rVV10 run on SbGaTe3 [P2_1/m] finished: bulk modulus = 23 GPa